Computed values

CsNaTe (cesium sodium telluride) in P4/nmm, (1 0 0) surface plane, 13.1 Å thick film | r2SCAN | surface energy γ 0.30 J/m²
Sc3Co2Zn in P4/mmm, (101) surface, 11.8 Å film | PBEsol | D(E) averaged from about 0.2 eV below to about 0.2 eV above E_F 0.887 states/eV per atom
Nb5W4Al intermetallic in P4/mmm | PET-MAD-S 1.6 (machine-learned potential) | Voigt–Reuss–Hill shear modulus 60.60 GPa | Hill-averaged Young's modulus 162.0 GPa | stiffness matrix element C11 254.2 GPa | stiffness matrix element C12 122.2 GPa | stiffness matrix element C13 125.0 GPa | stiffness matrix element C33 231.5 GPa
Hf6In5Sb (hafnium indium antimonide) in Cmmm | mBEEF | calculated energy gap 0.00 eV